The (10-10) surface of La3BiSe2 in P-3m1 (15.2 Å film) was studied in DFT (LDA) (remark: doubtful: it includes the strain energy of another functional's geometry), where its surface formation energy equals 1.1 J/m². Within DFT-PBEsol, the (001) surface plane of ZrIn2 in I41/amd (t_film = 13.6 Å) is found to have a surface formation energy of 1.2 J/m². Within MS0, the (100) surface of Mg3SnSe4 in I-42m (6.1 Å film) (remark: doubtful: it includes the strain energy of another functional's geometry) is found to have a surface formation energy of 0.7 J/m². The (100) surface plane of NaBGeO4 in I-4 (t_film = 7.2 Å) was studied in mBEEF (remark: doubtful: it includes the strain energy of another functional's geometry), where its surface formation energy equals 1.1 J/m². Within DFT-PBEsol, the (010) surface plane of TaPd6Cu5 in Cmmm (t_film = 11.8 Å) is found to have a surface formation energy of 1.7 J/m². Within MS-B86bl, the (100) surface plane of RbLi2F3 in I4/mmm (t_film = 3.8 Å) (remark: doubtful: it includes the strain energy of another functional's geometry) is found to have a surface formation energy of 0.3 J/m². Within HSEsol, the (11-20) surface plane of La2AuZnSi2 in P-6m2 (t_film = 6.4 Å) (remark: doubtful: it includes the strain energy of another functional's geometry) is found to have a surface formation energy of 1.4 J/m². The (11-20) surface plane of WRuB4 in P-6m2 (t_film = 5.8 Å) was studied in DFT-PBEsol, where its surface formation energy equals 3.4 J/m². Within DFT-r2SCAN, the (11-20) surface of BaSrAu4 in P6/mmm (4.8 Å film) is found to have a surface formation energy of 0.8 J/m². Within DFT-PBEsol, the (110) surface of Ti3Zn2Ga in P4/mmm (7.9 Å film) is found to have a surface formation energy of 1.9 J/m². The (110) surface plane of Sr2MgSn in Fm-3m (t_film = 8.5 Å) was studied in HISS (remark: doubtful: it includes the strain energy of another functional's geometry), where its surface formation energy equals 0.6 J/m². The (10-10) surface plane of IrCo in P-3m1 (t_film = 9.2 Å) was studied in DFT (LDA) (remark: doubtful: it includes the strain energy of another functional's geometry), where its surface formation energy equals 3.3 J/m².